Calculated properties

## F6H3KNa2 [C2/m, no. 12]
DFT (PBEsol) results
cell volume per atom: 13 Å³ per atom

## ordered PbBe2S1.5Se1.5 [P3m1, no. 156]
HSE06 hybrid DFT results
remark: without LO-TO splitting
ω_max(Γ): 511 1/cm

## intermetallic Cr2Tl [I4/mmm, no. 139]
DFT (PBEsol) results
Debye temperature (elastic): 335.0 K

## As2O3 [P31c, no. 159], at 10 gigapascals
DFT (PBEsol) results
calculated min. direct gap: 2.054 eV
observed: As2O3 (monoclinic, P21/c) at ambient pressure: band gap = 4.0 eV

## CdPbSeTe [R3m, no. 160]
SCAN results
remark: doubtful: it includes the strain energy of another functional's geometry
formation energy per atom: -0.5 eV per atom

## Cu3AsSe2S2 [Cmm2]
r2SCAN-L results
cell volume per atom: 20 Å³ per atom

## ordered Mg0.4Zn0.6O [Cm, no. 8]
DFT (PBEsol) results
Hill-averaged shear modulus GH: 41.57 GPa
Young's modulus (Voigt–Reuss–Hill average): 113.0 GPa
ν (Hill average): 0.359
longitudinal acoustic velocity (polycrystalline average): 6.438 km/s
shear sound speed (polycrystalline): 3.018 km/s

## rubidium scandium oxide (RbScO2) [P63/mmc, no. 194], uniaxial ε_[1-100] = +2%, ε⊥ = 0
r2SCAN meta-GGA results
E_strain: 3.984 meV atom⁻¹
tension-positive uniaxial stress: 4.267 GPa

## titanium aluminum carbide (TiAlC2) [P4/mmm, no. 123]
DFT (PBEsol) results
formation energy per atom: -0.1 eV per atom

## MgZn2S3 [R3m]
r2SCAN meta-GGA results
formation energy per atom: -1.2 eV per atom

## hafnium tungsten silicide (HfWSi) [Ima2, no. 46]
DFT (PBEsol) results
density of states N(E) averaged over approximately EF ± 0.2 eV: 0.512 states/eV per atom
Hill-averaged shear modulus GH: 113.7 GPa
Young's modulus (Voigt–Reuss–Hill average): 288.8 GPa
intraband plasma frequency ωp (isotropic average): 2.693 eV
orientationally averaged ρλ figure of merit: 24.31 10⁻¹⁶ Ω m²
ν (Hill average): 0.270

## intermetallic ScRhNi2 [P4/mmm, no. 123]
DFT (PBEsol) results
min. optical phonon freq. at Γ (imag. as negative): 160.7 1/cm

## CdZnAl4O8 [R3m]
optPBE-vdW results
cell volume per atom: 10 Å³ per atom

## BeZn3Se4 [Pm], +2.4% biaxial strain in the (010) plane
r2SCAN0 results
calculated min. direct gap: 3.587 eV

## ordered AlP0.8Sb0.2 [I-4m2, no. 119]
GW (G₀W₀@r2SCAN) results
calculated energy gap: 1.5 eV

## intermetallic MgPd5 [Cmmm, no. 65], biaxially strained by -1.2% in the (001) plane
r2SCAN meta-GGA results
maximum first-shell bond length around palladium: 2.808 angstrom
out-of-plane strain normal to (001): 1.639 %